With PBEsol on HSE06 geometries, we obtain for interstitial H next to interstitial O in alpha-Al2O3 (R-3c) (charge 0, spin 1/2, about C1 symmetry, nucleus: Al with 6 O at 1.84 to 2.06 Å, 1.89 Å from the atom with the most spin) (remark: this charge is never the stable one; the sign means little, as η is near 1) a ²⁷Al quadrupolar coupling constant of -5.44 MHz.